With r2SCAN on HSE06 geometries, we obtain for P on Ga's site in zinc-blende GaP (F-43m) (charge +1, spin 1/2, about C3v symmetry, nucleus: P with 3 Ga at 2.34 to 2.35 Å and 1 P at 2.57 Å, with the most spin) (remark: the isotropic part lacks core polarization) a ³¹P isotropic hyperfine interaction a_iso of 686 MHz and a ³¹P anisotropic hyperfine coupling constant b (A∥ = a + 2b) of 125 MHz.